First-principles data

We ran RPBE//rev-vdW-DF2 on the reaction Ru(tmm)(CO)3(g) + 3 H2(g) → Ru(s) + C2H4(g) + 3 CO(g) + 2 CH4(g) (tmm: trimethylenemethane) (remark: this method missed its lab check, putting depositions too far uphill) and found that its ΔE$_{elec}$ of reaction is -0.22 eV, its ΔG$_{rxn}$ (200 °C, each gas at 1 bar) is -1.66 eV, its ΔG$_{rxn}$ (300 °C, each gas at 1 bar) is -2.01 eV and its ΔG$_{rxn}$ (400 °C, each gas at 1 bar) is -2.35 eV.
We ran HSE06 on oxygen vacancy with 2 incorporated fluorine atoms near the interface of amorphous SiO$_{2}$ on amorphous InGaZnO$_{4}$ (6.4 Å into the amorphous InGaZnO4 from interface 1) (remark: one site in one model) and found that its net spin magnetic moment in charge state 0 is 0.00 Bohr magnetons.
We ran scalar-relativistic ωB97M-V on a two-atom system of uncharged Ru and Os in free space (lowest electronic state found, relative to the separate atoms) (remark: not checked against measurements; lacks spin-orbit coupling, which matters here) and found that its interaction energy ΔE$_{int}$ at 1.1 Å is 139.2 eV, its interaction energy ΔE$_{int}$ at 1.2 Å is 82.32 eV, its interaction energy ΔE$_{int}$ at 1.3 Å is 47.48 eV, its interaction energy ΔE$_{int}$ at 1.4 Å is 26.30 eV, its interaction energy ΔE$_{int}$ at 1.5 Å is 13.62 eV and its interaction energy ΔE$_{int}$ at 1.6 Å is 6.046 eV.
When gaseous MgEt2⁺ (doublet, cation of: diethylmagnesium) is calculated with ωB97X-D3(BJ), the smallest magnesium–carbon internuclear separation (central atom to ligand) is 2.124 Å, the longest Mg–C distance from the central atom to a ligand is 2.234 Å and the C–Mg–C angle is 180 deg.
We ran DLPNO-CCSD(T)/CBS//B3LYP-D4 plus ωB97M-V/SMD solvation on the aqueous cleavage of the Si-O bond of Si(CH3)2F-OSiH3 (a cluster model of a low-k organosilicate) by water (3 further explicit waters, in pure water, associative path) (remark: this method missed its lab check; the change with temperature is unreliable; a lower path may exist) and found that its log10 of the reaction rate per bond in 1/s from the Eyring equation for pure water at 80 °C is -6.6 and its log10 of the reaction rate per bond in 1/s from the Eyring equation for pure water at 160 °C is -4.7.
When an O atom (bonded to 3 In; 3.85 Å from the defect) at interstitial H (charge -1; as a hydroxyl; nearest metals Zn at 2.5 Å, Zn at 2.6 Å, Ga at 2.7 Å, In at 2.8 Å and Ga at 3.0 Å) in amorphous In-Ga-Zn oxide (In:Ga:Zn = 2:1:1) is calculated with LAK on r²SCAN geometries (remark: such values missed their lab check; a learned potential made the glass; the structure isn't a minimum in HSE06; metals trap two of the electrons, and in HSE06 such forms are almost never as stable as charge +1; includes a lasting rearrangement of the glass), the oxygen-17 quadrupolar coupling C_Q is 5.29 MHz.
We ran r²SCAN ΔSCF on r²SCAN+rVV10 geometries on a C atom (in C6H18HfN3; bonded to 3 H and N; one of 6 alike) of reacted Hf(NMe2)4 (split into C6H18HfN3 (on Mo and O) and C2H6N (on Mo)) on Mo(110)-(2×1) with 0.5 ML of O in threefold hollow sites (coverage 0.89 per nm²) (remark: its lab check passed, but had no case like this; other products may be lower) and found that its C 1s BE (vs. E$_{F}$, one-point calibration to experiment) is 285.24 eV.
We ran BEEF-vdW + harmonic transition-state theory on rescaled rev-vdW-DF2 geometries and vibrations on subsurface N migration toward the (100) surface of Cu (1.7 N atoms/nm², from its most stable site up to 2.15 Å deep to that on the surface) and found that its rate constant at 200 °C expressed as log₁₀(k/s⁻¹) is 12.4, its rate constant at 300 °C expressed as log₁₀(k/s⁻¹) is 12.5 and its rate constant at 400 °C expressed as log₁₀(k/s⁻¹) is 12.6.
We ran unimolecular rate theory on ωB97M-V//PBE0-D3(BJ) on gaseous AlH2(EtCp) (10 Pa in 100 Pa of N2) (remark: this method missed its lab check on main-group rates) and found that its upper-limit log10 k$_{tot}$ (k$_{tot}$ in s⁻¹), single-step unimolecular dissociation, all channels, 100 °C is -16.4, its upper-limit log10 k$_{tot}$ (k$_{tot}$ in s⁻¹), single-step unimolecular dissociation, all channels, 200 °C is -10.1, its upper-limit log10 k$_{tot}$ (k$_{tot}$ in s⁻¹), single-step unimolecular dissociation, all channels, 300 °C is -6.0, its upper-limit log10 k$_{tot}$ (k$_{tot}$ in s⁻¹), single-step unimolecular dissociation, all channels, 400 °C is -3.1 and its lower bound on the temperature at which the total one-step unimolecular decomposition rate reaches 0.01 s⁻¹ is 450 °C.
When the etch step (*Ge)2(*GeCl)SiCl + Cl(g) → (*Ge)2SiCl2 + *GeCl• (Cl• breaking the Si-Ge dimer bond, from the Si side; Ge in place of three of the site's Si neighbours) on Si(100)-(2×1) slab fully Cl-capped at the dimers, one Cl per dimer atom (1.18 nm² cell) is calculated with rev-vdW-DF2//r²SCAN+rVV10 (remark: r2SCAN+rVV10 missed its lab check on barriers; a structure isn't fully relaxed; its electronic state is in doubt; other bonds change too; semilocal DFT tends to lower or remove radicals' barriers; the etchant has already bound at the start; the saddle may be that of another motion), the ΔE‡ from an intermediate is 0.24 eV.
When Hf$_{0.5}$Zr$_{0.5}$O$_{2}$ in the tetragonal P42/nmc structure with Al replacing 6.25% of the cations, charge-balanced by vacancies on 1.56% of the O sites (clamped to the polar phase's (111) plane at +3% biaxial strain, in its own lowest orientation, one quasi-random Hf15Zr15Al2O63 cell) is calculated with r2SCAN (remark: not checked against measurements; the tetragonal cell is distorted, and is tetragonal only on average), the ε$_{∞}$ (mean) is 4.71.
We ran r²SCAN-D4//PBE0-D3(BJ) on the gas-phase reaction In(acac)3 + HF → InF(acac)2 + Hacac (acac: acetylacetonato) (remark: not checked against measurements) and found that its ΔH_298K for the reaction is 34.9 kJ mol⁻¹.
When a two-atom system of uncharged Ne and W in free space (lowest electronic state found, relative to the separate atoms) is calculated with scalar-relativistic ωB97M-V (remark: not checked against measurements; lacks spin-orbit coupling, which matters here), the interaction energy ΔE$_{int}$ at 1.4 Å is 13.56 eV, the interaction energy ΔE$_{int}$ at 1.5 Å is 8.538 eV, the interaction energy ΔE$_{int}$ at 1.6 Å is 5.405 eV, the interaction energy ΔE$_{int}$ at 1.8 Å is 2.299 eV, the interaction energy ΔE$_{int}$ at 2 Å is 1.148 eV and the interaction energy ΔE$_{int}$ at 2.2 Å is 0.693 eV.
When a defect pair of magnesium incorporated on the hafnium sublattice and a vacancy on the oxygen sublattice in monoclinic HfO$_{2}$ (charge +1, spin 1/2, on the O site with 3 Hf at a mean 2.08 Å, about C1 symmetry, nucleus: Mg with 6 O at 2.07 to 2.18 Å, part of the defect, 2.18 Å from the atom with the most spin) is calculated with r²SCAN on HSE06 geometries (remark: this charge is never the stable one), the ²⁵Mg NQCC is -8.15 MHz and the Voronoi atomic spin population ρ is -0.004 electrons.
We ran LAK on NiP$_{2}$Ta (space group Pnma) (r2SCAN structure, axes b < a < c) and found that its ρλ along the a axis at constant λ is 21.2 ×10⁻¹⁶ Ω m², its b-axis ρ₀λ figure of merit in the constant-mean-free-path approximation is 24.4 ×10⁻¹⁶ Ω m², its product of bulk resistivity and electron mean free path for current along c, with constant mean free path is 36.2 ×10⁻¹⁶ Ω m² and its product of bulk resistivity and electron mean free path ρ$_{0λ}$ (constant λ, conductivity averaged over directions) is 25.9 ×10⁻¹⁶ Ω m².
We ran r²SCAN+rVV10 on SF$_{4}$ adsorbed on silanol-terminated α-quartz SiO$_{2}$(0001), 9.7 geminal Si–OH nm⁻² (coverage 0.70 per nm², intact) and found that its substrate deformation energy E$_{def}$,sub is 0.02 eV, its molecular deformation energy on adsorption is 0.01 eV, its ΔE$_{int}$ of the deformed adsorbate and slab is -0.39 eV, its E$_{c}$^nl contribution to E$_{ads}$ is -0.17 eV, its ΔE$_{ZPE}$ on adsorption is 0.01 eV and its highest harmonic ν̃ of the adsorbate is 858 1/cm.